Computed values

[r2SCAN+rVV10] In2GeSe5 (Cmce): net magnetic moment = 0.00 μB/atom